Task: estimate the DFT (PBEsol) result for CaPtAl in Pbcm.
Answer: formation energy -0.92 eV atom⁻¹

Task: estimate the DFT (PBEsol) result for LaYBi in P4/nmm.
Answer: formation energy -0.74 eV atom⁻¹

Q: What does HSE06 hybrid DFT give for ZrNi4P2 in P42/mnm (remark: doubtful: it includes the strain energy of another functional's geometry)?
A: The formation energy is -0.86 eV atom⁻¹.

Task: estimate the r2SCAN meta-GGA result for Hf5ZrC3O2 in P1.
Answer: formation energy -1.68 eV atom⁻¹

Q: What does WC give for HfPtGe in Pnma (remark: doubtful: it includes the strain energy of another functional's geometry)?
A: The formation energy is -0.92 eV atom⁻¹.

Q: What does r2SCAN+D3(BJ)+SOC give for Ca2In2Bi3 in C2/m (remark: doubtful: it includes the strain energy of another functional's geometry)?
A: The formation energy is -0.50 eV atom⁻¹.

Task: estimate the WC result for BaCaCoWO6 in F-43m.
Answer: formation energy -2.31 eV atom⁻¹

Q: What does DFT-LDA give for a sheet of In4Al3GaS6Se2 (remark: doubtful: it includes the strain energy of another functional's geometry)?
A: The formation energy is -0.67 eV atom⁻¹.

Q: What does DFT-LDA give for NaScS2 in R-3m (remark: doubtful: it includes the strain energy of another functional's geometry)?
A: The formation energy is -1.88 eV atom⁻¹.

Task: estimate the r2SCAN+D3(BJ)-ATM result for TaW4S8Se2 in Cm.
Answer: formation energy -0.97 eV atom⁻¹

Q: What does HSE06 hybrid DFT give for Mg4HgSeTe4 in Imm2?
A: The formation energy is -0.92 eV atom⁻¹.

Task: estimate the DFT (PBEsol) result for Ti4Ru5Ga in P4/mmm.
Answer: formation energy -0.71 eV atom⁻¹